{"formula": "SrCd2Sb2", "sg": "P-3m1", "xc": "PET-OMAD-S (machine-learned potential)", "K_0 [GPa]": 41}
{"formula": "TaTiMo₂", "sg": "No. 35", "xc": "DFT-PBEsol", "K_0 [GPa]": 208}
{"formula": "AgAl₃", "sg": "No. 166", "xc": "PET-OMAD-S (machine-learned potential)", "K_0 [GPa]": 88}
{"formula": "CdZn₂S₂Te", "sg": "No. 156", "xc": "PET-OMAD-S (machine-learned potential)", "K_0 [GPa]": 59}